Calculated properties

With r²SCAN, we obtain for RhCs<sub>2</sub>Cl<sub>4</sub>IBr (I4mm) a ΔE<sub>f</sub> of -1.38 eV atom⁻¹.
With GGA-PBEsol, we obtain for CoZr<sub>2</sub>Ge (P2<sub>1</sub>/m) a ΔE<sub>f</sub> of -0.66 eV atom⁻¹.
Experimentally, SrBi2O6 (P-31m) at ambient pressure has an optical gap of 2.0 eV (diffuse reflectance). With DD-RSH-CAM, we obtain for SrBi2O6 (P-31m) (at 7.5 GPa) a calculated band gap E<sub>g</sub> of 4.24 eV.
With r²SCAN, we obtain for Ti<sub>2</sub>PbGeO<sub>6</sub> (Fm-3m) (at 8 GPa) a calculated band gap E<sub>g</sub> of 2.10 eV.
Calculations on Cu<sub>3</sub>AgMo<sub>2</sub>Nb<sub>2</sub> (P4mm) with PET-OMat-S (machine-learned potential) (remark: without LO-TO splitting) yield an ω<sub>max</sub>(Γ) of 242 cm^-1.
Calculations on Cu<sub>4</sub>NiSr (P-6m2) with RPA@r2SCAN yield a ΔE<sub>f</sub> of -0.07 eV atom⁻¹.
Calculations on KAuPSe3 (C2/m) (-1.2% uniaxial strain along [100]) with HSE yield a longest center-to-vertex distance in the Se coordination polyhedron of 2.420 Å and a mean lateral strain ε<sub>lat</sub> of 0.321 %.
Calculations on Fe<sub>7</sub>Mo (P-6m2) with AM05 (remark: doubtful: it includes the strain energy of another functional's geometry) yield a ΔE<sub>f</sub> of 0.01 eV atom⁻¹.
Calculations on Ru2AgNiAl4 (P4mm) with PBEsol+DMFT yield a largest screened d-shell local moment in the paramagnetic phase of 0.104 μ_B, a highest instantaneous on-site magnetic moment of the d electrons of 1.364 μ_B and a mass enhancement factor of 1.133.
With r²SCAN, we obtain for NiCo<sub>5</sub>Mo<sub>2</sub> (Amm2) a DOS within ~0.2 eV of E<sub>F</sub> of 0.668 states/eV per atom, a spin polarisation near the Fermi level of 23.06 % and a maximum spin magnetic moment on a single atom of 1.004 μ_B.
Calculations on PbCdSeTe (P4/nmm) (at 2 GPa) with GGA-PBEsol yield a calculated band gap E<sub>g</sub> of 0.00 eV.
Experiment gives LaRhP (I41md) a band gap of 0 eV (a metal, no gap). Calculations on LaRhP (I41md) with HSE12s yield a calculated band gap E<sub>g</sub> of 0.00 eV.